Computed values

GGA-PBEsol gives BaAgN2 (space group P4/mmm, #123) a lowest zone-center optical phonon frequency (negative if imaginary) of -187.6 cm-1. PET-OMat-S (machine-learned potential) predicts that IrRhSn4 (space group P4/mmm) has a lowest zone-center optical phonon frequency (negative if imaginary) of 79.05 cm-1. rVV10 gives HfSSe (space group P-3m1, #164) a lowest zone-center optical phonon frequency (negative if imaginary) of 21.81 cm-1. MACE-MPA-0 (machine-learned potential) predicts that RhCu2Zn3 (space group P4/mmm, #123) has a lowest zone-center optical phonon frequency (negative if imaginary) of 95.95 cm-1. r²SCAN gives VMoSi3Ge (space group Cm, #8) ((100) in-plane biaxial strain of +4.5%, no out-of-plane cell relaxation) a lowest zone-center optical phonon frequency (negative if imaginary) of 146.4 cm-1. HISS gives WMoIrCo (space group Pmmm) (+2.4% biaxial strain in the (001) plane) a lowest zone-center optical phonon frequency (negative if imaginary) of 114.4 cm-1. MACE-MPA-0 (machine-learned potential) gives ordered Sn0.5Ge0.25Si0.25 (space group P-4m2, #115) a lowest zone-center optical phonon frequency (negative if imaginary) of 66.59 cm-1. PET-OMat-S (machine-learned potential) predicts that Ni2AgGa (space group I4/mmm) has a lowest zone-center optical phonon frequency (negative if imaginary) of 138.2 cm-1.